| Crystal | Symmetry | Functional | Result | experimental value |
|---|---|---|---|---|
| Pt$_{4}$Ti$_{4}$Ge$_{3}$Sb | P$\bar{4}$3m, No. 215 | r²SCAN | ρ 9.98 g/cm^3; formation energy ΔE$_{cp}$ relative to the most competing phases 54 meV atom⁻¹; atomization energy per atom 5.53 eV/atom; DOS(E$_{F}$) 0.62 per eV per atom | - |
| TaMg$_{4}$Cu$_{6}$AsO$_{12}$ | C2/m, No. 12 | r²SCAN | ρ 5.64 g/cm^3; formation energy ΔE$_{cp}$ relative to the most competing phases 17 meV atom⁻¹; atomization energy per atom 4.99 eV/atom | - |
| TaGeSi | P4/nmm, No. 129 | r²SCAN | ρ 9.71 g/cm^3; formation energy ΔE$_{cp}$ relative to the most competing phases 94 meV atom⁻¹; atomization energy per atom 5.79 eV/atom; DOS(E$_{F}$) 0.41 per eV per atom | - |
| YAlH6 | R-3m | r²SCAN | ρ 3.00 g/cm^3; formation energy ΔE$_{cp}$ relative to the most competing phases 36 meV atom⁻¹; atomization energy per atom 3.07 eV/atom | - |
| barium palladium germanide (BaPdGe) | P2$_{1}$3, No. 198 | r²SCAN | ρ 6.67 g/cm^3; formation energy ΔE$_{cp}$ relative to the most competing phases -102 meV atom⁻¹; atomization energy per atom 4.16 eV/atom; DOS(E$_{F}$) 0.22 per eV per atom | - |
| VO(AsO4) | P4/n | r²SCAN | ρ 3.97 g/cm^3; formation energy ΔE$_{cp}$ relative to the most competing phases 11 meV atom⁻¹; atomization energy per atom 4.96 eV/atom | - |
| Ni-Cu-Ga compound NiCu$_{12}$Ga$_{3}$ | Im$\bar{3}$m, No. 229 | r²SCAN | ρ 9.00 g/cm^3; formation energy ΔE$_{cp}$ relative to the most competing phases 45 meV atom⁻¹; atomization energy per atom 3.81 eV/atom; DOS(E$_{F}$) 0.37 per eV per atom | - |
| K$_{3}$TaO$_{8}$ | I$\bar{4}$2m, No. 121 | r²SCAN+rVV10 | ρ 4.04 g/cm^3; formation energy ΔE$_{cp}$ relative to the most competing phases 129 meV atom⁻¹; atomization energy per atom 4.45 eV/atom | - |
| sodium lithium telluride (NaLiTe) | Pnma, No. 62 | r²SCAN+rVV10 | ρ 3.62 g/cm^3; formation energy ΔE$_{cp}$ relative to the most competing phases -25 meV atom⁻¹; atomization energy per atom 2.92 eV/atom | - |
| GeSe | Pmmn, No. 59 | r²SCAN+rVV10 | ρ 4.74 g/cm^3; formation energy ΔE$_{cp}$ relative to the most competing phases 48 meV atom⁻¹; atomization energy per atom 3.58 eV/atom | GeSe (Pnma): cohesive energy = 642 kJ/mol (heats of formation); GeSe (orthorhombic, Pnma): density = 5.6 g/cm³ (298 K) |
| Ag4Ru6O19 | I23 | r²SCAN | ρ 6.01 g/cm^3; formation energy ΔE$_{cp}$ relative to the most competing phases 93 meV atom⁻¹; atomization energy per atom 4.28 eV/atom; DOS(E$_{F}$) 0.44 per eV per atom | - |
| Al$_{5}$Lu$_{3}$O$_{12}$ garnet | - | r²SCAN | ρ 6.70 g/cm^3; formation energy ΔE$_{cp}$ relative to the most competing phases -24 meV atom⁻¹; atomization energy per atom 6.79 eV/atom | density = 6.73 g/cm³ (garnet, single crystal) |
| nickel manganese tin oxide (NiMnSn$_{2}$O$_{6}$) | R$\bar{3}$, No. 148 | r²SCAN+U | ρ 6.39 g/cm^3; formation energy ΔE$_{cp}$ relative to the most competing phases 31 meV atom⁻¹ | - |
| titanium tin nitride (Ti$_{2}$SnN) | Cmcm, No. 63 | r²SCAN | ρ 5.86 g/cm^3; atomization energy per atom 5.42 eV/atom; DOS(E$_{F}$) 0.703 per eV per atom | - |
| nickel aluminum fluoride (NiAlF$_{7}$) | P2$_{1}$, No. 4 | r²SCAN+rVV10 | ρ 3.64 g/cm^3; formation energy ΔE$_{cp}$ relative to the most competing phases 35 meV atom⁻¹; atomization energy per atom 4.25 eV/atom | - |
| Sr$_{7}$Si$_{21}$N$_{32}$ | Pm, No. 6 | r²SCAN | ρ 3.79 g/cm^3; formation energy ΔE$_{cp}$ relative to the most competing phases 40 meV atom⁻¹ | - |
| rubidium niobium telluride (RbNbTe$_{2}$) | P6$_{3}$/mmc, No. 194 | r²SCAN+rVV10 | ρ 6.18 g/cm^3; formation energy ΔE$_{cp}$ relative to the most competing phases 72 meV atom⁻¹; atomization energy per atom 3.93 eV/atom | - |
| ZnCu$_{2}$La$_{2}$SrTe$_{3}$Se$_{3}$ | Cm, No. 8 | r²SCAN+rVV10 | ρ 5.67 g/cm^3; formation energy ΔE$_{cp}$ relative to the most competing phases 129 meV atom⁻¹; atomization energy per atom 4.29 eV/atom | - |
| Li2SrBi3TcO13 | P-3 | vdW-DF-cx | ρ 5.73 g/cm^3; formation energy ΔE$_{cp}$ relative to the most competing phases 44 meV atom⁻¹ | - |
| Re$_{5}$W$_{2}$CN$_{2}$ | P$\bar{6}$m2, No. 187 | r²SCAN | ρ 18.55 g/cm^3; formation energy ΔE$_{cp}$ relative to the most competing phases 82 meV atom⁻¹; atomization energy per atom 7.22 eV/atom; DOS(E$_{F}$) 0.37 per eV per atom | - |
| thallium niobium oxide (TlNbO$_{3}$) | P4mm, No. 99 | r²SCAN+rVV10 | ρ 7.56 g/cm^3; formation energy ΔE$_{cp}$ relative to the most competing phases 44 meV atom⁻¹; atomization energy per atom 5.85 eV/atom | - |
| Li2InAlTeSe3 | Pc | r²SCAN+rVV10 | ρ 4.16 g/cm^3; formation energy ΔE$_{cp}$ relative to the most competing phases 25 meV atom⁻¹; atomization energy per atom 3.57 eV/atom | - |
| Ir-Cu compound IrCu | P6$_{3}$/mmc, No. 194 | r²SCAN | ρ 16.19 g/cm^3; formation energy ΔE$_{cp}$ relative to the most competing phases 67 meV atom⁻¹; atomization energy per atom 5.43 eV/atom; DOS(E$_{F}$) 0.78 per eV per atom | - |
| Zr8B5AsN4 | R-3m | r²SCAN | ρ 6.78 g/cm^3; formation energy ΔE$_{cp}$ relative to the most competing phases 78 meV atom⁻¹; atomization energy per atom 6.87 eV/atom; DOS(E$_{F}$) 0.26 per eV per atom | - |
| ZrTaVIr3Sn2Bi | Cm | r²SCAN | ρ 12.29 g/cm^3; atomization energy per atom 5.95 eV/atom | - |
| HfGeO$_{4}$ | C2, No. 5 | r²SCAN | ρ 8.40 g/cm^3; formation energy ΔE$_{cp}$ relative to the most competing phases 45 meV atom⁻¹; atomization energy per atom 6.38 eV/atom | - |
| bismuth telluride (BiTe$_{3}$) | Cmcm, No. 63 | r²SCAN+D4 | ρ 7.81 g/cm^3; formation energy ΔE$_{cp}$ relative to the most competing phases 139 meV atom⁻¹; DOS(E$_{F}$) 0.36 per eV per atom | - |
| delafossite CuFeO2 | R-3m | r²SCAN+U | ρ 5.50 g/cm^3 | density = 5.41 g/cm³ (delafossite) |
| hcp Mg | P63/mmc | r²SCAN | ρ 1.79 g/cm^3; atomization energy per atom 1.71 eV/atom; DOS(E$_{F}$) 0.365 per eV per atom | density = 1745 kg/m³ (298 K), cohesive energy = 146 kJ/mol, or 1.51 eV per atom (sublimation enthalpy) |
| Sr7BeMn16F48 | Cm | HSE06 | ρ 3.62 g/cm^3; formation energy ΔE$_{cp}$ relative to the most competing phases 53 meV atom⁻¹ | - |
| Ba$_{3}$PS | P3m1, No. 156 | r²SCAN+rVV10 | ρ 3.76 g/cm^3; formation energy ΔE$_{cp}$ relative to the most competing phases 95 meV atom⁻¹; atomization energy per atom 4.20 eV/atom; DOS(E$_{F}$) 0.14 per eV per atom | - |
| gadolinium chromium oxide (Gd$_{2}$Cr$_{3}$O$_{12}$) | Pba2, No. 32 | r²SCAN | ρ 4.16 g/cm^3; formation energy ΔE$_{cp}$ relative to the most competing phases -84 meV atom⁻¹; atomization energy per atom 5.55 eV/atom | - |